DFT results

| formula | space group | system | theory | density of states within about 0.4 eV of the Fermi level [states/eV per atom] | spin polarisation near the Fermi level [%] | net spin moment of the cell [μB] | largest spin moment on one atom [μB] |
|---|---|---|---|---|---|---|---|
| orthorhombic ScZnVO4 | Imma | neutral Sc on the Zn site (Sc_Zn), 28-atom host supercell | DFT-r2SCAN | 0.207 | 100 | 9 | 1.799 |